Calculated properties

Formula & Symmetry & System & Functional & Result \\
\hline
CoFeP & P$\bar{6}$2m & - & DFT-r2SCAN & mass per unit volume 7.50 g/cm^3; formation energy with respect to competing phases 15 meV/atom; cohesive energy (E$_{coh}$) 4.68 eV atom⁻¹; electronic DOS g(E$_F$) 0.46 per eV per atom \\
KO$_2$Sb & C2/c & - & DFT-PBE & mass per unit volume 3.97 g/cm^3; formation energy with respect to competing phases -30 meV/atom; cohesive energy (E$_{coh}$) 3.96 eV atom⁻¹ \\
Pt5InAs & P4/mmm & - & DFT-PBE & mass per unit volume 16.19 g/cm^3; formation energy with respect to competing phases 113 meV/atom; cohesive energy (E$_{coh}$) 4.93 eV atom⁻¹; electronic DOS g(E$_F$) 0.25 per eV per atom \\
Fe$_2$Ni$_2$PdPt$_3$ & Pmmm & - & DFT-r2SCAN & mass per unit volume 14.20 g/cm^3; formation energy with respect to competing phases 10 meV/atom; cohesive energy (E$_{coh}$) 5.23 eV atom⁻¹; electronic DOS g(E$_F$) 0.57 per eV per atom \\
GeIrMn$_2$ & P4/mmm & - & DFT-r2SCAN & mass per unit volume 11.06 g/cm^3; cohesive energy (E$_{coh}$) 4.71 eV atom⁻¹; electronic DOS g(E$_F$) 0.357 per eV per atom \\
AlCo$_2$LiO$_4$ & Pmn2$_1$ & - & r²SCAN+U & mass per unit volume 4.06 g/cm^3; formation energy with respect to competing phases 19 meV/atom \\
Be$_2$CrLiO$_4$ & R3m & - & r²SCAN+U & mass per unit volume 3.75 g/cm^3; formation energy with respect to competing phases 52 meV/atom \\
BaNa$_2$NiO$_4$ & I$\bar{4}$2m & - & r²SCAN+U & mass per unit volume 4.39 g/cm^3; formation energy with respect to competing phases 100 meV/atom \\
BrNbSe & R3m & - & r²SCAN+rVV10 & mass per unit volume 5.89 g/cm^3; formation energy with respect to competing phases 9 meV/atom; cohesive energy (E$_{coh}$) 4.75 eV atom⁻¹ \\
I$_5$NbZr & P1 & - & r²SCAN+D4 & mass per unit volume 5.61 g/cm^3; formation energy with respect to competing phases 50 meV/atom; electronic DOS g(E$_F$) 0.00 per eV per atom \\
ClO$_2$Pa & Cmcm & - & r²SCAN+rVV10 & mass per unit volume 8.02 g/cm^3; cohesive energy (E$_{coh}$) 6.83 eV atom⁻¹ \\
Ge$_2$LaLi$_6$ & R$\bar{3}$m & no spin & r²SCAN+rVV10 & mass per unit volume 2.84 g/cm^3; cohesive energy (E$_{coh}$) 2.83 eV atom⁻¹; electronic DOS g(E$_F$) 0.422 per eV per atom \\
Ca2TiSiO6 & Fm-3m & - & r²SCAN+U & mass per unit volume 4.10 g/cm^3; formation energy with respect to competing phases 87 meV/atom \\
tetragonal InTe$_2$Tl & - & - & r²SCAN+rVV10 & mass per unit volume 7.27 g/cm^3; formation energy with respect to competing phases -82 meV/atom; cohesive energy (E$_{coh}$) 2.98 eV atom⁻¹ \\
Al$_2$Cd$_4$Li$_7$P$_7$ & P1 & - & DFT-r2SCAN & mass per unit volume 3.52 g/cm^3; cohesive energy (E$_{coh}$) 2.96 eV atom⁻¹ \\
tetragonal RbZn$_{2}$SbAs & P4/mmm & - & r²SCAN+rVV10 & mass per unit volume 5.31 g/cm^3; formation energy with respect to competing phases 6 meV/atom; cohesive energy (E$_{coh}$) 2.41 eV atom⁻¹; electronic DOS g(E$_F$) 0.17 per eV per atom \\